Calculated properties

- tetragonal Li3Fe3Ga2Se8 in P-4, no. 81: r2SCAN calculated density 4.32 g cm⁻³, energy above the convex hull of competing phases 53 meV/atom, cohesive energy Ec 3.57 eV atom⁻¹, density of states at the Fermi level 0.34 per eV per atom
- rhombohedral Pt4Cu3Sb in R-3m, no. 166: r2SCAN calculated density 15.33 g cm⁻³, energy above the convex hull of competing phases 115 meV/atom, cohesive energy Ec 4.74 eV atom⁻¹, density of states at the Fermi level 0.60 per eV per atom
- monoclinic Ba2Hf3O8 in C2/m, no. 12: r2SCAN shear modulus of elasticity 42 GPa, elastic modulus 113 GPa
- FeCr(PO4)2 in C2/m: r2SCAN+U ΔHf -2.33 eV atom⁻¹
- Ta3V4Sn3C5 in R3m: r2SCAN net magnetization 0.00 μ_B/atom
- Ra2ScPaO6 in Fm-3m: r2SCAN net magnetization 0.00 μ_B/atom
- rhombohedral BaThS2(10-17) slab in R-3m, no. 166: r2SCAN specific surface energy 0.75 J m-2
- orthorhombic LaGe (lanthanum monogermanide) in Cmcm, no. 63: r2SCAN atomic volume 27.0 Å3/atom
- K3Nb3O6(BO3)2 in Pmc21, (001) surface: r2SCAN (remark: may be polar) specific surface energy 1.42 J m-2
- Dy2O3 in Pbcn: HSE06 bulk modulus calculated with the HSE06 hybrid functional 162 GPa, shear modulus (HSE06) 75 GPa, E (HSE06) 194 GPa; vs experiment: Dy2O3 (Ia-3): Young's modulus = 160 GPa (ceramic); Dy2O3 (Mn2O3 type, Ia-3): bulk modulus = 150.62 GPa (polycrystal, 298 K, adiabatic, resonance), shear modulus = 64.4 GPa (polycrystal, 298 K, resonance)
- Pt5Te7 in P3m1: r2SCAN+D4 calculated density 10.99 g cm⁻³, energy above the convex hull of competing phases 84 meV/atom, density of states at the Fermi level 0.09 per eV per atom
- tetragonal ScPt2(001) slab in I41/amd, no. 141: r2SCAN specific surface energy 1.86 J m-2
- cubic Mg4Ga6Se13 in I-43m, no. 217: r2SCAN+rVV10 closest approach in energy of the next band to the lowest conduction band in the vicinity of the CBM 1.35 eV, smallest principal value of the conduction-band effective mass tensor 0.20 mₑ, heaviest principal electron mass 0.20 mₑ, energy of the lowest opposite-spin conduction state above the conduction band minimum 0.00 eV, splitting between the lowest and next conduction bands at the conduction band minimum 1.47 eV, minimum splitting between the top two valence bands near the VBM 0.00 eV
- defect chalcopyrite zinc aluminum telluride, hydrogen interstitial defect: the study of a defect (r2SCAN, against HSE06's band edges) defect formation enthalpy at mid-gap EF under the growth conditions most favourable to the defect 1.72 eV
- tetragonal Mn4VN5 in P4/nmm, no. 129: r2SCAN shear modulus of elasticity 133 GPa, elastic modulus 330 GPa
- triclinic SrY4Si3O13 in P1, no. 1: HSE06 computed energy gap 5.98 eV
- NaNi2SnTe2 in P63/mmc: r2SCAN (remark: the magnetic order is undecided) largest site-resolved magnetic moment 0.66 μ_B, magnetisation μ0M 0.00 T, magnitude of the spin polarisation P at the Fermi energy 0.00 %, energy by which FM order is favored over the best competing order -0.3 meV per magnetic atom
- SrPdSe in Cmcm: r2SCAN ΔHf -1.33 eV atom⁻¹
- orthorhombic Rh2SnAs(120) slab in Pmn21, no. 31: r2SCAN+rVV10 specific surface energy 1.66 J m-2
- ZnBeSnSiN4 in I-4: r2SCAN ΔHf -0.69 eV atom⁻¹
- hexagonal Ca2TiO3 in P63/mmc, no. 194: r2SCAN bulk elastic modulus 135 GPa
- rhombohedral Sc5Hf3N8 in R-3m, no. 166, hydrogen interstitial defect: r2SCAN interstitial hydrogen binding energy -1.55 eV, partial atomic volume of a single added H atom 3.8 Å³, H-induced change in net cell magnetic moment (one atom added) 0.00 μ_B
- AlN (aluminium nitride): HSE06 computed energy gap 5.62 eV; vs experiment: band gap = 6.28 eV (hexagonal, 0 K)
- tetragonal KAg2SbS4(101) slab in I-42m, no. 121: r2SCAN+rVV10 specific surface energy 0.34 J m-2